Simulation summary

With r2SCAN, initial state alone, we obtain for ZrGeTe4 (space group Cmc21) (element: Te) an average Te 3d5/2 binding energy in the initial-state approximation of 571.93 eV and a site-to-site spread (max − min) of Te 3d5/2 binding energies in the initial-state approximation of 0.86 eV.